crystal, case, theory, remark, result
HfO2 (Pca2₁) doped with Ti at 9.38% of the cation sublattice, "cell and ions relaxed to zero stress, single Hf29Ti3O64 SQS cell, single-domain state, 1 along the long axis, 3 along P measured from the fluorite phase", HSE06 hybrid DFT, not checked against measurements, stiffness coefficient C11 272 GPa; stiffness coefficient C22 400 GPa; stiffness coefficient C33 394 GPa; stiffness coefficient C23 120 GPa; stiffness coefficient C13 63 GPa; stiffness coefficient C12 100 GPa
orthorhombic Pca2_1 Hf0.5Zr0.5O2:Y (6.25% of cation sites) with compensating vacancies on 1.56% and additional uncompensated vacancies on 1.56% of the O sites, "cell and ions relaxed to zero stress, single Hf15Zr15Y2O62 SQS cell, single-domain state, 1 along the long axis, 3 along P measured from the fluorite phase", r²SCAN+rVV10, not checked against measurements, stiffness coefficient C11 365 GPa; stiffness coefficient C22 379 GPa; stiffness coefficient C33 369 GPa; stiffness coefficient C23 125 GPa; stiffness coefficient C13 114 GPa; stiffness coefficient C12 147 GPa
wurtzite GaN doped with 41.7% La on the cation sites, "cell and ions relaxed to zero stress, one Ga28La20N48 SQS cell, single ferroelectric domain", DFT (PBEsol), not checked against measurements, stiffness coefficient C11 130 GPa; stiffness coefficient C12 84 GPa; stiffness coefficient C13 91 GPa; stiffness coefficient C33 169 GPa; stiffness coefficient C44 34 GPa
wurtzite AlN doped with 33.3% Gd on the cation sites, "(0001) growth plane, +3% biaxial strain, one quasi-random Al32Gd16N48 simulation cell, free of domain walls", DFT (PBEsol), not checked against measurements, stiffness coefficient C11 213 GPa; stiffness coefficient C12 105 GPa; stiffness coefficient C13 108 GPa; stiffness coefficient C33 193 GPa; stiffness coefficient C44 81 GPa
polar orthorhombic (Pca21) ZrO2 with Sr on 3.12% of the cation sites and W on 3.12% of the cation sites, "cell and ions relaxed to zero stress, single Zr30SrWO64 SQS cell, single-domain state, 1 along the long axis, 3 along P measured from the fluorite phase", DFT (PBEsol), not checked against measurements, stiffness coefficient C11 326 GPa; stiffness coefficient C22 358 GPa; stiffness coefficient C33 343 GPa; stiffness coefficient C23 121 GPa; stiffness coefficient C13 100 GPa; stiffness coefficient C12 131 GPa
Zr-substituted wurtzite Al0.75Sc0.25N (cation-site fraction 6.25%) with compensating cation vacancies (cation-site fraction 2.08%), "(0001) growth plane, -1% biaxial strain, one quasi-random Al32Sc12Zr3N48 simulation cell, free of domain walls", r2SCAN meta-GGA, not checked against measurements, stiffness coefficient C11 311 GPa; stiffness coefficient C12 159 GPa; stiffness coefficient C13 126 GPa; stiffness coefficient C33 232 GPa; stiffness coefficient C44 99 GPa
Ca/Hf co-substituted wurtzite AlN with cation-site fractions of 25% Ca and 25% Hf, "cell and ions relaxed to zero stress, one Al24Ca12Hf12N48 SQS cell, single ferroelectric domain", DFT-LDA, not checked against measurements, stiffness coefficient C11 230 GPa; stiffness coefficient C12 138 GPa; stiffness coefficient C13 114 GPa; stiffness coefficient C33 132 GPa; stiffness coefficient C44 78 GPa
wurtzite Al0.67Sc0.33N doped with 8.33% La on the cation sites, "(0001) growth plane, 0% biaxial strain, one quasi-random Al28Sc16La4N48 simulation cell, free of domain walls", r²SCAN+rVV10, not checked against measurements, stiffness coefficient C11 254 GPa; stiffness coefficient C12 139 GPa; stiffness coefficient C13 121 GPa; stiffness coefficient C33 213 GPa; stiffness coefficient C44 81 GPa